Task: estimate the r2SCAN meta-GGA result for Ir4Sb4SeS3 (space group R3).
Answer: volume per atom 19.1 Å³/atom

Task: estimate the SevenNet-l3i5 (machine-learned potential) result for Au4Ag3In2 (space group C2/m).
Answer: volume per atom 18.9 Å³/atom

Q: What does r2SCAN meta-GGA give for Ca2IrPtSn4 (space group Amm2)?
A: The volume per atom is 22.6 Å³/atom.

Task: estimate the DFT-LDA result for SrAuAg (space group P-6m2).
Answer: volume per atom 24.1 Å³/atom

Task: estimate the HSE06 hybrid DFT result for ScLaO2S (space group Cmcm).
Answer: volume per atom 17.2 Å³/atom

Task: estimate the PET-OMat-S+D3(BJ) (machine-learned potential) result for InCs2Br4Cl (space group I4mm).
Answer: volume per atom 40.1 Å³/atom

Q: What does r2SCAN+SOC give for RhPd6Pt2 (space group Immm)?
A: The volume per atom is 14.8 Å³/atom.

Q: What does rev-vdW-DF2 give for ordered SnS0.5Se1.5 (space group R-3m)?
A: The volume per atom is 26.1 Å³/atom.

Q: What does DFT (PBEsol) give for Pt5Co2Mn (space group Fmm2)?
A: The volume per atom is 13.9 Å³/atom.

Task: estimate the DFT (PBEsol) result for Ni4CoFe (space group Pm).
Answer: volume per atom 10.5 Å³/atom

Task: estimate the PET-MAD-S 1.6 (machine-learned potential) result for Ca2Cu2PAs (space group P-6m2).
Answer: volume per atom 19.1 Å³/atom

Task: estimate the SevenNet-l3i5 (machine-learned potential) result for MgNa4Ge2Se6 (space group C2).
Answer: volume per atom 25.1 Å³/atom

Q: What does MACE-MPA-0 (machine-learned potential) give for YLuNBi (space group P4/nmm)?
A: The volume per atom is 22.8 Å³/atom.

Q: What does DFT (PBEsol) give for HfTi2Sb (space group Cmcm)?
A: The volume per atom is 19.0 Å³/atom.

Q: What does DFT (PBEsol) give for Y5S6 (space group C2/m)?
A: The volume per atom is 22.0 Å³/atom.

Q: What does DFT (PBEsol) give for GaInPSb (space group Pmm2)?
A: The volume per atom is 26.8 Å³/atom.